DFT results

saddle point for the gas-phase Ti(CH₃)Cl₃ + SiHCl₃ → Ti(SiCl₃)Cl₃ + CH₄ silylation reaction, singlet pathway / ωB97X-D3(BJ) / forming H–C bond length: 1.47 Å / forming-bond H-C Mayer BO: 0.32
the transition state of the gas-phase protolysis B(CH3)3 + CH3C(O)OH → B(CH3)2(OC(CH3)(O)) + CH4, singlet path / ωB97X-D3(BJ) / forming H–C bond length: 1.35 Å / forming-bond H-C Mayer BO: 0.45
transition state of the gas-phase protolysis Ti(N(CH3)2)3Cp + N2H4 → Ti(N(CH3)2)3(NH2NH) + CpH, singlet pathway / ωB97X-D3(BJ) / forming H–C bond length: 1.41 Å / forming-bond H-C Mayer BO: 0.55
TS of the protolysis SiHF(CH₃)₂(g) + HF(g) → SiHF₂CH₃(g) + CH₄(g), singlet pathway / ωB97X-D3(BJ) / forming H–C bond length: 1.31 Å / forming-bond H-C Mayer BO: 0.47
the reactant complex of the gas-phase protolysis In(CH3)3 + (CH3)3CNH2 → In((CH3)3CNH)(CH3)2 + CH4, singlet / ωB97X-D3(BJ) / H-C internuclear distance for the bond formed in going from reactants to products: 3.06 Å / Mayer bond order of the H–C bond formed in the reaction: 0.00
product complex of the gas-phase protolysis Rh(EtCp)(cod) + N2H4 → Rh(NH2NH)(cod) + EtCpH, singlet; EtCpH: 1-ethylcyclopentadiene, cod: 1,5-cyclooctadiene / ωB97X-D3(BJ) / H-C internuclear distance for the bond formed in going from reactants to products: 1.10 Å / Mayer bond order of the H–C bond formed in the reaction: 0.90
TS of the protolysis SiH(CH₃)₃(g) + PH₃(g) → CH₃SiH(CH₃)PH₂(g) + CH₄(g), singlet pathway / ωB97X-D3(BJ) / forming H–C bond length: 1.31 Å / forming-bond H-C Mayer BO: 0.42
an intermediate of the gas-phase protolysis Ti(CH3)2Cp2 + HI → Ti(CH3)Cp2I + CH4, singlet, whose only reacting bonds are the old Ti-C and the new H-C / ωB97X-D3(BJ) / H-C internuclear distance for the bond formed in going from reactants to products: 1.12 Å / Mayer bond order of the H–C bond formed in the reaction: 0.81
product complex of the gas-phase protolysis Ru(CH2CHCH2)2(cod) + HI → Ru(CH2CHCH2)(cod)I + CH3CHCH2, singlet; cod: 1,5-cyclooctadiene / ωB97X-D3(BJ) / H-C internuclear distance for the bond formed in going from reactants to products: 1.10 Å / Mayer bond order of the H–C bond formed in the reaction: 0.95